Within DFT-r2SCAN, cubic CaPt₄Sn₁₂ [Im3̄, #204] is found to have a calculated band gap E_g of 0.00 eV.
Ba2NiH4 [C2/c] was studied in DFT-HSE06, where its calculated band gap E_g equals 1.31 eV.
Within DFT-HSE06, half-Heusler TaPtGa is found to have a calculated band gap E_g of 1.65 eV.
Within r2SCAN+U, triclinic Fe₇O₂F₁₄ [P1̄, #2] is found to have a calculated band gap E_g of 0.84 eV.
Within DFT-HSE06, monoclinic Cs₂RbK₃Br₆ [C2/m, #12] is found to have a calculated band gap E_g of 5.54 eV.
Within DFT-HSE06, rhombohedral C₃H₉In [R3̄, #148] is found to have a calculated band gap E_g of 5.01 eV.
Within DFT-HSE06, trigonal TlCaMoCl₆ [P3̄1c, #163] is found to have a calculated band gap E_g of 3.68 eV.
orthorhombic C₈H₇N₃S₂ [P2₁2₁2₁, #19] was studied in DFT-HSE06, where its calculated band gap E_g equals 2.87 eV.
Within DFT-HSE06, monoclinic LiPaI₄ [C2/m, #12] is found to have a calculated band gap E_g of 0.82 eV.
AuAlS2 [Cc] was studied in DFT-HSE06, where its calculated band gap E_g equals 2.10 eV.
rhombohedral HgPuI₂ [R3m, #160] was studied in DFT-HSE06, where its calculated band gap E_g equals 0.00 eV.
tetragonal CsMnIn₂Br₅ [I4/mcm, #140] was studied in DFT-HSE06, where its calculated band gap E_g equals 3.12 eV.